Simulation summary

Formula  Space group  Case  Functional  Remark  Result
clean Ti(0001) surface  -  C atom (in C2H5S; bonded to 2 H, C and S) of reacted EtSH (split into C2H5S (on Ti) and H (on Ti)), adsorption density 0.84 nm⁻²  PBEsol ΔSCF on r2SCAN+rVV10 geometries  not checked against measurements; other products may be lower  core-level C 1s binding-energy shift (relative to C bonded to 2 H, C and S in gaseous EtSH, after adding the adsorbate-free surface's work function) -2.00 eV
alpha-Al2O3  -  hafnium dopant on an aluminum site complexed with a hafnium dopant on an aluminum site, net charge -2 e  r²SCAN  -  Bader partial charge q on one oxygen atom lying 5.1 Å from the defect center -1.65 e; Bader partial charge q on one aluminum atom lying 5.6 Å from the defect center 2.51 e
inward diffusion of P at the Mo/Si-terminated tetragonal MoSi2(110) surface  -  1.9 P atoms/nm², from its most stable site on the surface to that 2.15 to 4.3 Å deep  r2SCAN+rVV10 on rescaled rev-vdW-DF2 geometries  not checked against measurements; a lower route may have been missed; the saddle leads to a state with a displaced host atom  overall barrier height excluding zero-point energy 7.54 eV
AlN  -  magnesium dopant on an aluminum site complexed with a zirconium dopant on an aluminum site, charge 0, atom: Mg with 4 N at 1.99 to 2.07 Å, part of the defect  PBEsol ΔSCF on r2SCAN geometries  such values missed their lab check, which had only other elements; the frozen core may make Mg's shifts 10 to 20% too large  Mg 2p core-level shift with respect to Mg_Al in the -1 charge state 0.58 eV
oxygen ingress at the Si/Ti-terminated (0001) face of Ti5Si3  -  most weakly bound atom of a 10.4 atoms/nm² O adlayer (5 per cell), the rest remaining adsorbed, from its most stable subsurface site within 2.15 Å of the surface to its most stable site at a depth of 2.15–4.3 Å  RPBE on rescaled rev-vdW-DF2 geometries  not checked against measurements  overall barrier height excluding zero-point energy 2.07 eV
amorphous InGaZnO4 bearing 6.9 OH groups per square nanometer  -  surface O atom (bonded to Ga and In, and to Al of the adsorbate; 1.2 Å below the adsorbate-free surface's top heavy atom) beside the adsorbed product of the step O-H* + O-AlEt2* → (O)2AlEt* + C2H6 (earlier: AlEt3 monomer binds at O-H and loses Et as C2H6), adsorption density 0.86 nm⁻²  r2SCAN ΔSCF on r2SCAN+rVV10 geometries  its lab check passed, but had no case like this; one small patch, and a learned potential made the glass; the surface is metastable, as it has a lower form; the product may have lower forms  binding energy Eb of the oxygen 1s level with respect to the vacuum level of the surface without adsorbates (calibrated to one measured line) 535.27 eV; O 1s CLS relative to the substrate component 0.72 eV; initial-state contribution to the O 1s core-level shift relative to the substrate peak 0.13 eV; O 1s final-state shift vs. the substrate line 0.59 eV
product complex of the gas-phase ligand exchange Pt(CH3)2(cod) + SiCl4 → Pt(CH3)(cod)Cl + SiCl3CH3  -  singlet; cod: 1,5-cyclooctadiene  r2SCAN-D4//ωB97X-D3(BJ)  not checked against measurements  relative enthalpy ΔH at 298 K (isolated reactants taken as zero) -78.2 kJ/mol
RhAl  Pm-3m  vacancy-assisted cobalt migration, substitutional on the Al site, paired with an Al vacancy, chemical potentials limited by the elemental phases or spontaneous vacancy formation, competing compounds neglected  PBEsol on r2SCAN geometries  the same calculation in r2SCAN missed its lab check; diffusion in real samples may be far faster  activation energy for diffusion including vacancy formation in the rhodium-rich limit 2.82 eV; activation energy for diffusion including vacancy formation in the aluminum-rich limit 4.75 eV
hydroxylated rutile SnO2(110), with 4.7 terminal OH and 4.7 bridging OH per nm²  -  reaction O-SnI3* + H2O → O-SnI2(OH)* + HI (co-reactant's ligand exchange; following O-H* + SnI4 → O-SnI3* + HI; the grafted Sn is bonded to one O and one OH of the surface), A_cell = 1.29 nm²  r2SCAN+rVV10  sensitive to the slab's thickness  d(Sn–O) of the new bond in the product 1.97 Å
Ru(CH3C(O)CHC(CH2)O)(acac)2 adsorbed on Al/Ru-terminated RuAl(110)  -  acac: acetylacetonate  RPBE//rev-vdW-DF2  the same calculation in rev-vdW-DF2 missed its lab check  formation energy referenced to solid Ru and gas-phase CH4, H2O and H2 20.31 eV
SnS2  P-3m1  1T polytype, pulled in tension in the [2-1-10] direction, other stresses relaxed  r2SCAN+rVV10  past the first instability in r2SCAN+rVV10  true stress at 17.5% elongation 11.0 GPa; true stress at 20% elongation 11.4 GPa; true stress at 22.5% elongation 11.8 GPa; true stress at 25% elongation 12.1 GPa; true stress at 27.5% elongation 12.2 GPa; true stress at 30% elongation 12.2 GPa
Si-N bond breaking by H3PO4(aq) in SiCN modeled as a SiF3-NHSi(CH3)3 cluster  -  3 additional explicit H₂O, etchant at 1 mol L⁻¹, associative reaction path  LC-ωPBE-D3(BJ)/SMD//B3LYP-D4  this method missed its lab check; in ωB97M-V/SMD it lies below a neighboring minimum, so is no barrier from that side  Gibbs free energy of the first transition state (Si-O bond formation) relative to the separated reactants at 25 °C 33.3 kJ/mol; free energy of the H-transfer transition state TS4 relative to the isolated reactants at 25 °C -42.3 kJ/mol
GaAs  -  gallium-on-arsenic antisite defect complexed with a silicon dopant on an arsenic site, charge 0, spin 1/2, about C1 symmetry, nucleus: As with 4 Ga at 2.46 to 2.48 Å, 3.82 Å from the atom with the most spin  DD-PBE0 on HSE06 geometries  sensitive to the k-mesh  ⁷⁵As nuclear quadrupole coupling constant 24.9 MHz; atomic spin population (Voronoi partitioning) 0.035 electrons
Si  Fd-3m  interstitial As at the perfect screw dislocation, Burgers vector 1/2⟨110⟩, line along ⟨110⟩, core structure: glide set, reconstructed with a double period, one defect per 15.4 Å of line  dielectric-dependent r2SCAN hybrid on r2SCAN geometries  the same calculation in r2SCAN missed its lab check  Eb to the dislocation (Eb > 0 attractive), EF at midgap, q_core = -1, q_bulk = 0 3.49 eV
amorphous Ga2O3  -  O atom (neighbours Ga at 1.81 Å (which has 4 O), Ga at 1.82 Å (4 O), Ga at 1.92 Å (3 O); 3.01 Å from the defect) at an O vacancy (charge 0; the missing O was bonded to 3 Ga; nearest metals Ga at 1.6 Å, Ga at 1.6 Å, Ga at 2.7 Å, Ga at 3.1 Å and Ga at 3.6 Å)  r2SCAN with a full core hole  such values missed their lab check; a learned potential made the glass  shift in the O K-edge absorption threshold with respect to the same atom without the defect -0.47 eV; centre-of-gravity shift of the O K-edge absorption spectrum with respect to the same atom in the defect-free cell 0.14 eV
rutile GeO2  P42/mnm  gallium dopant on a germanium site complexed with a hydrogen interstitial, most stable configuration of each charge state  DD-r2SCAN  not checked against measurements  Ω_rel at q = 0 5.0 Å³; rate of change of formation energy with (001) in-plane biaxial tensile strain at charge 0 -118 meV/%; strain derivative of the defect formation energy for uniaxial stress along [100] (tensile strain positive), charge state 0, minimum over defect orientations -68 meV/%; dE_f/dε for uniaxial stress ∥ [100] (ε > 0 in tension, q = 0, max. over orientations) 6 meV/%
LaF3(0001)  -  ligand transfer F* + HBr → Br* + HF, which hands Br to a top La atom (originally bonded to 9 F), 1.33 nm² cell  RPBE//r2SCAN+rVV10  not checked against measurements  reactant adsorption energy before reaction (negative means binding) 0.01 eV; E_rxn, isolated reactants to isolated products 0.04 eV; ΔE from separated reactants to adsorbed products, prior to desorption -0.15 eV; product desorption energy 0.19 eV
CH3C(CH2)CH3(a) → CH3C(CH)CH3(a) + H(a) on the Si-terminated (110) face of Mo5Si3  -  -  optB88-vdW//rev-vdW-DF2  not checked against measurements  ΔE_rxn (species adsorbed separately) 0.21 eV
TiC  Fm-3m  interstitial S, S takes a site of C and pushes that atom out, under 1 bar of S2, if no compound forms  r²SCAN  not checked against measurements; the lowest interstitial has a host atom off its site, which may take a high barrier to reach; in the undisturbed crystal it would dissolve less, bind to vacancies much more strongly and perhaps move faster  log₁₀ solubility of S (S/host atomic ratio) at 100 °C -38.0; log₁₀ solubility of S (S/host atomic ratio) at 400 °C -22.9; log₁₀ solubility of S (S/host atomic ratio) at 800 °C -15.8
HfO2  Pca21  Si on Hf's site next to Ti on Hf's site, charge -3, spin 3/2, about C1 symmetry, nucleus: O with 1 Si at 1.70 Å and 2 Hf at 2.09 to 2.23 Å, 3.18 Å from the atom with the most spin  HSE  a state with opposed spins is lower; the ground state is unsure; the electron may be partly the host's own  oxygen-17 hyperfine interaction tensor eigenvalue closest to zero -12.7 MHz; intermediate-magnitude principal value of the ¹⁷O hyperfine tensor -13.4 MHz; ¹⁷O A-tensor eigenvalue of largest magnitude -19.5 MHz; core contribution to the ¹⁷O Fermi contact term 1.54 MHz
reaction H2* + Cl* → HCl* + H* on Mo(321) precovered with 7.2 Cl per nm²  -  slab cell with a surface area of 1.11 nm²  harmonic transition-state theory on RPBE//rev-vdW-DF2  the barrier may be too high, as the path starts above the reactants' lowest state  log10(kf/s⁻¹) at 200 °C, per site at unit coverages -5.5; log10(kf/s⁻¹) at 300 °C, per site at unit coverages -2.3; log10(kf/s⁻¹) at 400 °C, per site at unit coverages -0.1; common logarithm of the rate constant of the back reaction in s⁻¹ per site, at 300 °C and unit coverages 4.0
[Sn(SO4)(OH)(H2O)2]- in aqueous media  -  distorted seesaw, singlet, ligand bound by 1 sulfuryl O; ligand, in any protonation state: sulfate  ωB97M-V/SMD//B3LYP-D4 with no outer waters  -  IAO charge on Sn 1.11 e; Σq_IAO over the SO4 ligand -1.59 e; IAO fragment charge of the hydroxido ligand -0.63 e; average intrinsic atomic orbital (IAO) charge per coordinated water molecule 0.06 e; most positive IAO partial charge among the hydrogen atoms 0.417 e
interstitial B in amorphous HfO2 and amorphous SiO2 layers between TiN(001) electrodes, with O in excess by 1.7 per nm²  -  1.5 Å from the electrode's outer plane at interface 1 (with the amorphous HfO2), 8.6×10¹³ per cm²  GGA-PBEsol  one site in one model  Bader electron transfer from the defect to the electrode 1.58; net Bader charge of the B atom 2.23 e
H diffusion along the coincidence interface of Rh(111) with two sheets of graphene  -  13:16 coincidence cell, 13.9° rotation, graphene strained -1.6% and -1.6%  rev-vdW-DF2  the same calculation in r2SCAN missed its lab check; an idealized interface  interstitial H migration energy along [-101] 0.17 eV; interstitial H migration energy along [1-21] 0.17 eV